PBEsol+DMFT at 600 K with a fixed double counting, paramagnetic predicts that Bi2Cu4S5 (space group R-3m) has an Eg (DMFT, paramagnetic) of 0.0 eV and a m*/m_DFT from DMFT of 1.00.
PBEsol+DMFT at 600 K with J = 0.5 eV and a fixed double counting, paramagnetic predicts that ScTi4CoPd14 (space group P4/mmm) (j: 0.5, double counting: fixed, bands: pbesol, kelvin: 600) has an Eg (DMFT, paramagnetic) of 0.0 eV, a m*/m_DFT from DMFT of 2.88, a Sommerfeld coefficient γ per formula unit from DMFT of 65.9 mJ/(mol K²), a maximum persistent local magnetic moment along one axis in the paramagnetic state (DMFT) of 1.13 μ_B and a largest DMFT instantaneous local moment m_inst along the spin quantisation axis of 1.60 μ_B.
r²SCAN+DMFT at 600 K with U = 4.3 eV, paramagnetic predicts that ScTi3O6 (space group Ia-3) (u: 4.3, double counting: following, bands: r2scan, kelvin: 600) has an Eg (DMFT, paramagnetic) of 0.0 eV, a maximum persistent local magnetic moment along one axis in the paramagnetic state (DMFT) of 0.90 μ_B and a largest DMFT instantaneous local moment m_inst along the spin quantisation axis of 1.32 μ_B.
PBEsol+DMFT at 600 K with a fixed double counting, paramagnetic predicts that MnRu3Si4 (space group R3) has an Eg (DMFT, paramagnetic) of 0.0 eV, an instantaneous local moment from dynamical mean-field theory of 3.18 μ_B and a local magnetic moment at long times in dynamical mean-field theory of 2.89 μ_B.
r²SCAN+DMFT at 600 K with a fixed double counting, paramagnetic gives Hf4CoPd5Sn4 (space group P-42m) (double counting: fixed, bands: r2scan, kelvin: 600) an Eg (DMFT, paramagnetic) of 0.0 eV, a maximum persistent local magnetic moment along one axis in the paramagnetic state (DMFT) of 1.16 μ_B and a largest DMFT instantaneous local moment m_inst along the spin quantisation axis of 1.61 μ_B.
PBEsol+DMFT at 600 K with a fixed double counting, paramagnetic gives MnSb (space group F-43m) (double counting: fixed, kelvin: 600) an Eg (DMFT, paramagnetic) of 0.0 eV, a maximum persistent local magnetic moment along one axis in the paramagnetic state (DMFT) of 3.80 μ_B and a largest DMFT instantaneous local moment m_inst along the spin quantisation axis of 3.89 μ_B.
r²SCAN+DMFT at 600 K, paramagnetic predicts that VO (space group Pmmn) (double counting: following, kelvin: 600) has an Eg (DMFT, paramagnetic) of 2.4 eV, a maximum persistent local magnetic moment along one axis in the paramagnetic state (DMFT) of 2.85 μ_B and a largest DMFT instantaneous local moment m_inst along the spin quantisation axis of 2.93 μ_B.
r²SCAN+DMFT at 600 K with a fixed double counting, paramagnetic predicts that L12 TiCo3 (double counting: fixed, bands: r2scan, kelvin: 600) has an Eg (DMFT, paramagnetic) of 0.0 eV, a m*/m_DFT from DMFT of 1.45, a Sommerfeld coefficient γ per formula unit from DMFT of 13.8 mJ/(mol K²), a maximum persistent local magnetic moment along one axis in the paramagnetic state (DMFT) of 0.21 μ_B and a largest DMFT instantaneous local moment m_inst along the spin quantisation axis of 1.59 μ_B.
r²SCAN+DMFT at 600 K with a fixed double counting, paramagnetic predicts that YMnB2 (space group Pnma) (double counting: fixed, bands: r2scan, kelvin: 600) has an Eg (DMFT, paramagnetic) of 0.0 eV, a local magnetic moment at long times in dynamical mean-field theory of 1.03 μ_B and a largest DMFT instantaneous local moment m_inst along the spin quantisation axis of 2.26 μ_B.
PBEsol+DMFT at 600 K with a fixed double counting, paramagnetic predicts that HfNbFe4Sn2 (space group P4/mmm) (double counting: fixed, bands: pbesol, kelvin: 600) has an Eg (DMFT, paramagnetic) of 0.0 eV, a m*/m_DFT from DMFT of 2.20, a Sommerfeld coefficient γ per formula unit from DMFT of 51.0 mJ/(mol K²), a maximum persistent local magnetic moment along one axis in the paramagnetic state (DMFT) of 0.70 μ_B and a largest DMFT instantaneous local moment m_inst along the spin quantisation axis of 1.82 μ_B.
PBEsol+DMFT at 600 K with a fixed double counting, paramagnetic gives CaYCo2N2 (space group P-4m2) (double counting: fixed, bands: pbesol, kelvin: 600) an Eg (DMFT, paramagnetic) of 0.0 eV, a m*/m_DFT from DMFT of 2.91, a Sommerfeld coefficient γ per formula unit from DMFT of 55.0 mJ/(mol K²), a maximum persistent local magnetic moment along one axis in the paramagnetic state (DMFT) of 1.02 μ_B and a largest DMFT instantaneous local moment m_inst along the spin quantisation axis of 1.64 μ_B.
r²SCAN+DMFT at 600 K with a fixed double counting, paramagnetic predicts that Co2NiCuBe3 (space group I4mm) (double counting: fixed, bands: r2scan, kelvin: 600) has an Eg (DMFT, paramagnetic) of 0.0 eV, a maximum persistent local magnetic moment along one axis in the paramagnetic state (DMFT) of 0.40 μ_B and a largest DMFT instantaneous local moment m_inst along the spin quantisation axis of 1.41 μ_B.
PBEsol+DMFT at 300 K with a fixed double counting, paramagnetic predicts that NbFe2 (space group Fd-3m) (double counting: fixed, bands: pbesol, kelvin: 300) has an Eg (DMFT, paramagnetic) of 0.0 eV, a m*/m_DFT from DMFT of 2.22, a Sommerfeld coefficient γ per formula unit from DMFT of 29.6 mJ/(mol K²), a maximum persistent local magnetic moment along one axis in the paramagnetic state (DMFT) of 0.58 μ_B and a largest DMFT instantaneous local moment m_inst along the spin quantisation axis of 1.99 μ_B.
PBEsol+DMFT at 600 K with a fixed double counting, paramagnetic gives Mn2Ga3 (space group P4/m) an Eg (DMFT, paramagnetic) of 0.0 eV, a largest DMFT instantaneous local moment m_inst along the spin quantisation axis of 3.16 μ_B and a maximum persistent local magnetic moment along one axis in the paramagnetic state (DMFT) of 2.83 μ_B.
r²SCAN+DMFT at 600 K with a fixed double counting, paramagnetic gives Fe4Co8Al3P (space group Pm-3m) (double counting: fixed, kelvin: 600) an Eg (DMFT, paramagnetic) of 0.0 eV, a maximum persistent local magnetic moment along one axis in the paramagnetic state (DMFT) of 2.50 μ_B and a largest DMFT instantaneous local moment m_inst along the spin quantisation axis of 2.74 μ_B.
PBEsol+DMFT at 600 K with a fixed double counting, paramagnetic gives FeCo2RhPd2 (space group Amm2) (double counting: fixed, bands: pbesol, kelvin: 600) an Eg (DMFT, paramagnetic) of 0.0 eV, a maximum persistent local magnetic moment along one axis in the paramagnetic state (DMFT) of 2.81 μ_B and a largest DMFT instantaneous local moment m_inst along the spin quantisation axis of 2.97 μ_B.